First-principles data

Crystal & Symmetry & Method & Remark & Result \\
\hline
Ag$_2$AlGaS$_3$Te & P1 & DFT (r2SCAN) & - & average high-frequency dielectric constant 6.455; isotropically averaged refractive index n(λ → ∞) 2.541 \\
NaGeH3 & P21/m & DFT-PBEsol & doubtful: it relaxed to a cell whose proportions differ from the given one's by over 8% & average high-frequency dielectric constant 4.653; isotropically averaged refractive index n(λ → ∞) 2.157 \\
Rb$_2$PdOSe & Imm2 & DFT (r2SCAN) & doubtful: differences from other cells or methods may come from unequal k-meshes, smearings or other settings & average high-frequency dielectric constant 4.959 \\
Cs$_2$SiAs$_2$ & Ibam & EV93 & - & average high-frequency dielectric constant 5.578; isotropically averaged refractive index n(λ → ∞) 2.362 \\
RbAuO$_2$ & Cmcm & r2SCAN+D3(BJ)-ATM & - & average high-frequency dielectric constant 3.422; isotropically averaged refractive index n(λ → ∞) 1.850 \\
Ag2Li2ZrO4 & C2/m & r2SCAN+D3(BJ)-ATM & - & average high-frequency dielectric constant 4.625; isotropically averaged refractive index n(λ → ∞) 2.151 \\
LiHIBr & Cm & DFT-PBEsol & - & average high-frequency dielectric constant 3.440; isotropically averaged refractive index n(λ → ∞) 1.855 \\
Ca5Au2O8 & I4/mmm & DFT-PBEsol & doubtful & average high-frequency dielectric constant 4.852; isotropically averaged refractive index n(λ → ∞) 2.203 \\